Calculated properties

HfSn₂S₄Se₂ [Cm, No. 8], (001) biaxial strain, ε = +1.2% by HSE06+D3(BJ) => calculated smallest direct gap 1.501 eV, energy relative to the unstrained cell 3.068 meV/atom, mean in-plane stress, positive in tension 1.768 GPa
TiSi3O8 [P2/m] by HSE => calculated smallest direct gap 2.808 eV
LaSbAs₂O₈ [I4̄, No. 82] by mBJ => hole mass (harmonic mean over directions) 1.201 m_e
YPb₂ [Cmcm, No. 63], (100) biaxial strain, ε = +0.75% by GGA-PBEsol (remark: without LO-TO splitting) => top optical phonon 151 cm⁻¹